First-principles data

1. Cs3Fe2Cl9 (P63/mmc): r2SCAN+U+rVV10 density 3.47 g cm⁻³, signed distance to the hull of all other phases (positive above) -47 meV per atom
2. ordered In0.5Ga0.5Se (R3m): r2SCAN+rVV10 density 5.28 g cm⁻³, signed distance to the hull of all other phases (positive above) 29 meV per atom, cohesive energy (E_coh) 3.41 eV atom⁻¹
3. Ca4As2O (I4/mmm): r2SCAN+rVV10 density 3.19 g cm⁻³, cohesive energy (E_coh) 4.29 eV atom⁻¹
4. Li2HPO4·2H2O (P1): r2SCAN+rVV10 density 2.14 g cm⁻³, signed distance to the hull of all other phases (positive above) 20 meV per atom, cohesive energy (E_coh) 4.29 eV atom⁻¹
5. BaSiF6 (barium silicofluoride) (R-3m): DFT (r2SCAN) density 4.44 g cm⁻³, signed distance to the hull of all other phases (positive above) -159 meV per atom, cohesive energy (E_coh) 5.34 eV atom⁻¹ [experiment: density = 4.29 g/cm³ (rhombohedral)]
6. SrAlSbTe4 (C2/m): DFT (r2SCAN) density 4.71 g cm⁻³, signed distance to the hull of all other phases (positive above) 57 meV per atom, cohesive energy (E_coh) 3.22 eV atom⁻¹
7. MnBe (P6_3mc): DFT (r2SCAN) density 5.01 g cm⁻³, cohesive energy (E_coh) 3.57 eV atom⁻¹, total density of states (TDOS) at EF 0.124 per eV per atom
8. PbI2 (lead diiodide) (P31c): DFT-PBE density 5.34 g cm⁻³, signed distance to the hull of all other phases (positive above) 36 meV per atom, cohesive energy (E_coh) 2.49 eV atom⁻¹ [experiment: PbI2 (P-3m1): density = 6.16 g/cm³ (specific gravity), cohesive energy = 139.7 kcal/mol, or 2.019 eV per atom]
9. Ca3Mn2O5 (C2/m): r2SCAN+U density 4.09 g cm⁻³, signed distance to the hull of all other phases (positive above) 21 meV per atom
10. MgCd(CO3)2 (P-31c): DFT (r2SCAN) density 4.10 g cm⁻³, signed distance to the hull of all other phases (positive above) 15 meV per atom, cohesive energy (E_coh) 5.36 eV atom⁻¹
11. K3LuCl6 (R3): DFT-PBE density 2.52 g cm⁻³, signed distance to the hull of all other phases (positive above) 8 meV per atom, cohesive energy (E_coh) 3.69 eV atom⁻¹
12. Ba2ScAlTe2Se3 (Cmc2_1): r2SCAN+rVV10 density 4.99 g cm⁻³, signed distance to the hull of all other phases (positive above) 59 meV per atom, cohesive energy (E_coh) 4.58 eV atom⁻¹